DFT results

r2SCAN+rVV10 with PBEsol's Born charges and ε∞ predicts that rutile TiO$_2$ with 1 Ti replaced by Mg and 1 oxygen vacancy in a supercell of 8 formula units (lowest-energy configuration found, (101) film epitaxially strained to MoO$_2$, space group P1, ideal rutile axes, single domain at 0 K and constant strain) (remark: this method missed its lab check; for one orientation of the dopants; the cell is polar, so this may be a frozen ferroelectric's response; undoped rutile TiO2 comes out much too soft) has a large-signal out-of-plane permittivity over ±1 MV/cm of 82.4, an electric-field-induced polarisation at 1 MV/cm along the stiffer of the two film-normal directions of 5.89 μC/cm² and an ESD (1 MV/cm, field normal to film, stiffer sense) of 2.80 J/cm³.

r2SCAN-D4//ωB97X-D3(BJ) predicts that the gas-phase ion-pair formation e⁻ + Sn(OH)(dmamp) → Sn(OH)⁻ + dmamp⁺ (rearranged) + e⁻ (dmamp: 1-dimethylamino-2-methyl-2-propoxo) (remark: not checked against measurements) has a 0 K thermochemical limit for the reaction of 7.94 eV.

BEEF-vdW on rescaled rev-vdW-DF2 geometries gives I in place of one Al atom 1.1 Å below the Al-terminated Al3Ta(110) surface (I relaxes off the site) (remark: the same calculation in rev-vdW-DF2 missed its lab check on pure metals; metastable, as the impurity lies lower away from the site) an incorporation energy of I in place of Al (I supplied by gaseous HI minus ½ H$_2$, displaced atom going to crystalline Al) of 1.94 eV and an impurity segregation energy, E(this site) − E(same site type 4.0 Å deep) of -2.88 eV.

r2SCAN on HSE06 geometries predicts that an interstitial Ni atom ($\mathrm{Ni_{i}}$) in 4H-SiC (4H polytype, charge +1, spin 1/2, about Cs symmetry, nucleus: Si with 4 C at 1.85 to 1.89 Å, 3.79 Å from the atom with the most spin, mean of 2 alike) has a Voronoi spin population of the atom of 0.010 electrons.

HSE06 on r2SCAN geometries gives a Zn atom (bonded to 3 O; to 4 O without the defect; 2.31 Å from the defect) at an O vacancy holding one H (charge -1; as H on metal; the missing O was bonded to 1 In and 3 Zn; nearest metals Zn at 1.7 Å, In at 2.0 Å, Zn at 2.3 Å, Zn at 3.1 Å and Zn at 3.2 Å) in reduced-density amorphous InGaZnO$_4$ (ρ = 4.75 g cm⁻³) (remark: such values missed their lab check; a learned potential made the glass; it may ionize in a larger cell; metals trap two of the electrons, and in HSE06 such forms are almost never as stable as charge +1; the sign means little, as η is near 1) a ⁶⁷Zn quadrupolar coupling constant C_Q of -43.5 MHz.

r2SCAN+rVV10//rev-vdW-DF2 gives the decomposition of surface-bound Mo(CO)6 to surface-bound Mo(CO)5 and CO on silicon-terminated tetragonal MoSi2(112) (remark: the same calculation in rev-vdW-DF2 missed its lab check) a forward activation barrier from the adsorbed reactant of 0.76 eV and an E$_a$,app (from the gas-phase reactant) of 0.14 eV.

HISS gives Cl on O's site in amorphous In-Zn oxide (In:Zn = 1:2) (Fermi level at the conduction band minimum, against ½Cl2 and ½O2) (remark: a learned potential made the glass; not checked against measurements) a site-to-site variation (standard deviation) of ΔH$_f$ for the defect with charge +1 of 0.42 eV.

HSE06 on r2SCAN geometries predicts that an O atom (bonded to 2 In and 1 Ga at 1.86 to 2.13 Å) in amorphous In-Ga-Zn-O (In:Ga:Zn = 2:2:1) (no defects, quench #7) (remark: such values missed their lab check; a learned potential made the glass) has a ¹⁷O C_Q of 6.11 MHz.

r2SCAN + transition-state theory with a kT/h prefactor gives a Si dangling bond (backed by three Si, a centre of the Pb family) near the interface of Si$_4$O$_5$N$_2$/Si(001) (0.9 Å into the Si from interface 1, total charge +1, reaction: among the atoms of Si-H + H in a bond of the channel, a step that breaks Si-H and Si-H and forms Si-Si and H-H) (remark: one path at one site in one model; a more direct path may be much lower; a lower spin state wasn't relaxed; the same calculation in HSE06 missed its lab check) a log10 of the forward rate constant (s⁻¹) from the ZPE-corrected barrier at 125 °C of -2.1 and a log10 of the forward rate constant (s⁻¹) from the ZPE-corrected barrier at 400 °C of 4.3.

hybrid DFT (HSE06) predicts that gadolinium-doped Hf$_{0.5}$Zr$_{0.5}$O$_2$ in the polar Pca2_1 phase, Gd on 6.25% of cation sites with compensating V_O on 1.56% of O sites (unstressed, disorder represented by a single Hf$_{15}$Zr$_{15}$Gd$_2$O$_{63}$ quasirandom cell) (remark: not checked against measurements; 4f levels left out) has a computed band-gap energy (counting any defect levels) of 4.94 eV.

PBEsol on r2SCAN+rVV10 geometries gives a shorted SrMoO$_3$(001)/BaTiO$_3$(001)/SrMoO$_3$(001) MFM stack (tetragonal P4mm ferroelectric, MoO$_2$ electrode termination) (abrupt interfaces, cubic-phase perovskite SrMoO$_3$ strained to match a single-domain, BaO-terminated film of 17 cation planes) (remark: the same calculation in HSE06 missed its lab check; carriers spilled into the film in r2SCAN+rVV10, so barriers and fields reflect a pinned band edge, not the interface) a conduction-band offset from the electrode Fermi level (P away from the interface) of 0.16 eV, a conduction-band offset from the electrode Fermi level (P toward the interface) of -0.34 eV, a hole injection barrier at the electrode from which the polarization points away of 1.65 eV and a hole barrier Φ$_h$ at the interface with positive bound polarization charge of 2.15 eV.

rev-vdW-DF2 gives surface-bound AlF on the (211) facet of rhodium (surface cell area 1.07 nm²) (remark: not checked against measurements; lies above a mixture of thinner and denser layers in rev-vdW-DF2) a mean adsorption energy per adsorbate at 3.7 per nm² (negative values mean binding) of -3.86 eV, a mean adsorption energy per adsorbate at 6.6 per nm² (negative values mean binding) of -3.91 eV, a mean adsorption energy per adsorbate at 7.5 per nm² (negative values mean binding) of -3.83 eV, a mean adsorption energy per adsorbate at 9.4 per nm² (negative values mean binding) of -3.80 eV, a mean adsorption energy per adsorbate at 12.2 per nm² (negative values mean binding) of -3.65 eV and a mean adsorption energy per adsorbate at 13.1 per nm² (negative values mean binding) of -3.55 eV.

DFT (r2SCAN) gives Si at the (11-22)[1-100] symmetric tilt grain boundary in hcp Ru (substituting on the most open Ru site, one solute atom per 0.95 nm²) (remark: this method missed its lab check) an E$_{seg}$ vs. substitutional solute in bulk Ru (E$_{seg}$ < 0: segregation favored) of -0.21 eV.

r2SCAN+rVV10 gives a slab model of the orthorhombic Pca21 Hf$_{0.5}$Zr$_{0.5}$O$_2$ (100) surface (free-standing, 6 cation layers) ([001] polar axis, Hf and Zr on alternating atomic planes, HF adsorbed on both surfaces at 1 per 26 Å² each) (remark: the same calculation in HSE06 missed its lab check; sensitive to the arrangement of H; the k-mesh can miss a band edge) an ionization energy from the bulk VBM at the positive polar surface of 7.91 eV and a bulk-referenced IP on the negative side of the polarization of 8.12 eV.

DFT (r2SCAN) gives an O atom (bonded to 3 In; 2.76 Å from the defect) at interstitial H (charge +1; as a hydroxyl; nearest metals In at 2.6 Å, In at 2.7 Å, In at 2.8 Å, In at 2.9 Å and In at 3.1 Å) in amorphous In2O3 (remark: not checked against measurements; a learned potential made the glass; without the cell's charged background, about 0.2 eV higher per unit of positive charge; with the core hole its sign may differ) an initial-state O 1s binding energy relative to the average for oxygen in the defect-free film of -0.05 eV and an initial-state O 1s core-level binding energy shift relative to the same atom in the defect-free structure of 0.18 eV.

rev-vdW-DF2 gives a (10$\bar{1}$2)-oriented surface of trigonal Ni$_2$Al$_3$ intermetallic [P$\bar{3}$m1] (outer planes as cut: AlNi/Al/AlNi/AlNi at depths of 0.0/0.7/1.5/2.0 Å, axes: 4.0 × 4.0 × 4.9 Å) (remark: not checked against measurements) a γ$_{surf}$ of 2.32 J/m2.